First-principles data

PBEsol run on In2HgCaF10 (P-1) finished: volumetric mass density = 4.867 g/cm^3, average distance from each atom to its closest neighbor = 2.081 Å, length of lattice vector a = 5.414 Å, cell parameter along the b axis = 5.868 Å, length of lattice vector c = 8.006 Å, mean bond length between the Ca site and its 6 nearest neighbours = 2.240 Å
r2SCAN run on Hf4CoAg (P4/mmm) finished: volumetric mass density = 12.74 g/cm^3, average distance from each atom to its closest neighbor = 2.886 Å, length of lattice vector a = 3.178 Å, length of lattice vector c = 11.37 Å, mean radius of the first coordination shell around the hafnium site = 3.048 Å
r2SCAN run on ZrZnSn (P63/mmc) finished: volumetric mass density = 7.762 g/cm^3, average distance from each atom to its closest neighbor = 2.796 Å, length of lattice vector a = 4.578 Å, length of lattice vector c = 6.489 Å, mean bond length between the Zn site and its 7 nearest neighbours = 2.905 Å
r2SCAN run on NiPtMoTi (Pmmm) finished: volumetric mass density = 11.76 g/cm^3, average distance from each atom to its closest neighbor = 2.667 Å, length of lattice vector a = 3.679 Å, cell parameter along the b axis = 3.862 Å, length of lattice vector c = 3.950 Å, mean bond length between the Ti site and its 12 nearest neighbours = 2.710 Å